DFT results

Crystal & Symmetry & Case & Theory & Result \\
\hline
ordered In$_{0.5}$Al$_{0.5}$BP$_2$ & No. 156 & - & PET-MAD-S 1.6 (machine-learned potential) & shear modulus (Hill average) 54.25 GPa; Young's modulus (Hill average) 137.2 GPa; elastic constant C11 157.2 GPa; elastic constant C12 43.48 GPa; elastic constant C13 58.92 GPa; elastic constant C33 271.7 GPa \\
LaYNi4Ga2 & P-6m2 & +2.4% biaxial strain in the (0001) plane & GGA-PBEsol & density of states within about 0.2 eV of the Fermi level 0.605 states/eV per atom; energy relative to the unstrained cell 12.44 meV/atom; mean in-plane stress, positive in tension 5.014 GPa \\
InAl11O17 & P63/mmc & +1% biaxial strain in the (10-10) plane & GGA-PBEsol & volume 11 Å³ per atom \\
MgTiIrAl & No. 216 & - & r²SCAN & mean electron effective mass 0.86 electron masses \\